reaction AlH3(N(CH3)3)* → AlH2(N(CH3)3)* + H* on Al/Sc-terminated Al3Sc(111) precovered with 6.9 Cl per nm², supercell area of 1.16 nm² by harmonic transition-state theory on rev-vdW-DF2 (remark: this method missed its lab check on clean surfaces' barriers; may be too fast, as any rise to the separated fragments isn't counted) → log10 of the reaction probability per collision from the gas (300 °C, if the layer doesn't block it) 0.0
elementary step Si2H6* + * → SiH3SiH2* + H* on Mo3Si(110) with Si termination by harmonic transition-state theory on optB88-vdW//rev-vdW-DF2 (remark: the same calculation in rev-vdW-DF2 missed its lab check on barriers; the barrier may be too low, as DFT didn't follow the whole path) → log10 of the reaction probability per collision from the gas (300 °C) 0.0
reaction H2* → 2 H* on Al-terminated θ-CuAl2(001) precovered with 9.6 Cl per nm², supercell area of 1.46 nm² by harmonic transition-state theory on r2SCAN+rVV10//rev-vdW-DF2 (remark: the same calculation in rev-vdW-DF2 missed its lab check on clean surfaces' barriers; the layer has a lower arrangement that the search missed; the saddle has no imaginary mode on a rigid slab; the surface itself rearranges; may include a further rebuilding of the surface; DFT didn't follow the whole path) → log10 of the reaction probability per collision from the gas (300 °C, if the layer doesn't block it) -10.1
MoO2Cl2* → MoO2Cl* + Cl* on Mo(110) already carrying 3.6 × 10¹⁴ C2H5/cm², supercell area of 1.12 nm² by harmonic transition-state theory on RPBE//rev-vdW-DF2 (remark: no saddle, and the path may rise further; may be too fast, as any rise to the separated fragments isn't counted) → log10 of the reaction probability per collision from the gas (300 °C, if the layer doesn't block it) 0.0
HCN(ads) → CH(ads) + N(ads) on Ru(0001) at a N precoverage of 5.9 nm⁻², supercell area of 1.02 nm² by harmonic transition-state theory on optB88-vdW//rev-vdW-DF2 (remark: the same calculation in rev-vdW-DF2 missed its lab check on clean surfaces' barriers; the barrier may be too high, as the path starts above the reactants' lowest state; any barrier to entering the layer is left out) → log10 of the reaction probability per collision from the gas (300 °C, if the layer doesn't block it) -5.4
surface reaction Si2H6_ads → SiH3SiH2_ads + H_ads on Rh(111) with 6.0 × 10¹⁴ cm⁻² of preadsorbed Cl, supercell area of 1.01 nm² by harmonic transition-state theory on optB88-vdW//rev-vdW-DF2 (remark: the same calculation in rev-vdW-DF2 missed its lab check on clean surfaces' barriers; the saddle has no imaginary mode on a rigid slab; the saddle is mainly another motion than the bond's breaking) → log10 of the reaction probability per collision from the gas (300 °C, if the layer doesn't block it) -0.2
fragmentation of adsorbed TiI4 into adsorbed TiI3 and one iodine adatom on the Si-terminated (111) face of C54 TiSi2 precovered with titanium at an areal density of 17.6 atoms/nm², supercell area of 1.36 nm² by harmonic transition-state theory on rev-vdW-DF2 (remark: this method missed its lab check on clean surfaces' barriers; may be too fast, as any rise to the separated fragments isn't counted) → log10 of the reaction probability per collision from the gas (300 °C) 0.0
reaction chd* → cyclo[CH2CHCHCHCHCH]* + H* on Ir(111) precovered with 11.6 F per nm², 1.03 nm² cell, chd: 1,3-cyclohexadiene by harmonic transition-state theory on optB88-vdW//rev-vdW-DF2 (remark: the same calculation in rev-vdW-DF2 missed its lab check on clean surfaces' barriers; any barrier to entering the layer is left out; may be too fast, as any rise to the separated fragments isn't counted) → log10 of the reaction probability per collision from the gas (300 °C, if the layer doesn't block it) 0.0
reaction HCl* → Cl* + H* on Si-terminated CoSi2(111) precovered with 8.1 Cl per nm², supercell area of 1.12 nm² by harmonic transition-state theory on optB88-vdW//rev-vdW-DF2 (remark: the same calculation in rev-vdW-DF2 missed its lab check on clean surfaces' barriers; the barrier may be too high, as the path starts above the reactants' lowest state; the surface itself rearranges) → log10 of the reaction probability per collision from the gas (300 °C, if the layer doesn't block it) -17.2
the reaction Cu(hfac)(cod)* → Cu(cod)* + hfac* on Cu(111), cod: 1,5-cyclooctadiene, hfac: hexafluoroacetylacetonate by harmonic transition-state theory on RPBE//rev-vdW-DF2 (remark: no saddle was found on the path) → log10 of the reaction probability per collision from the gas (300 °C) -21.6
the reaction Mo(N(CH3)2)4* → Mo(CH3NCH2)(N(CH3)2)3* + H* on Si-terminated tetragonal MoSi2(112) precovered with 15.7 Si per nm², 1.65 nm² cell by harmonic transition-state theory on optB88-vdW//rev-vdW-DF2 (remark: the same calculation in rev-vdW-DF2 missed its lab check on clean surfaces' barriers; the barrier may be too high, as the path starts above the reactants' lowest state; the layer rearranges into a lower form than its reference; the search may have missed a lower arrangement of the layer; the layer is metastable; may be too fast, as any rise to the separated fragments isn't counted) → log10 of the reaction probability per collision from the gas (300 °C) 0.0
reaction AlH(CH3)2* → AlH(CH3)* + CH3* on Al/Ni-terminated NiAl(110) precovered with 8.5 CO per nm², supercell area of 0.94 nm² by harmonic transition-state theory on RPBE//rev-vdW-DF2 (remark: any barrier to entering the layer is left out) → log10 of the reaction probability per collision from the gas (300 °C, if the layer doesn't block it) -18.6